Q: What does HISS give for the (001) surface of MgRh2Si in Cmcm (14.0 Å film) (remark: doubtful: it includes the strain energy of another functional's geometry)?
A: The surface energy per unit area is 1.93 J m⁻².

Task: estimate the DFT-r2SCAN result for In3PAs2 in Pm.
Answer: E_form -0.38 eV atom⁻¹

Q: What does DFT-HSE06 give for SrRhF6 in R-3m?
A: The magnetic moment per atom is 0.12 Bohr magnetons per atom.

Task: estimate the DFT-r2SCAN result for Li4NbFe3O12 in P2 (remark: not the ground state).
Answer: unit-cell parameter a 4.817 Å, unit cell dimension b 8.110 Å and unit-cell edge length c 4.865 Å

Q: What does DFT-HSE06 give for Cu2CdGeS3Te in Cm?
A: The calculated widest band gap in the vicinity of the Fermi level is 1.210 eV and the calculated electronic gap between occupied and empty levels is 1.210 eV.

Task: estimate the AM05 result for a neutral missing tungsten atom (V(W)) (site 2 of 2) in hP16-tungsten triboride in P63/mmc (48 atoms per supercell).
Answer: DOS within ~0.4 eV of EF 0.153 states/eV per atom

Task: estimate the DFT-HSE06 result for a neutral arsenic-on-phosphorus antisite (As(P)) (site 2 of 3) in Nb8As3P5 in Cmm2 (32 atoms per supercell).
Answer: DOS within ~0.4 eV of EF 0.158 states/eV per atom

Q: What does DFT-r2SCAN give for SrMg2PtIn in I4mm?
A: The unit-cell parameter a is 4.430 Å, the unit-cell edge length c is 12.61 Å, the ρ is 5.988 g/cm3, the mean nearest-neighbor separation is 2.841 Å and the shortest interatomic distance is 2.699 Å.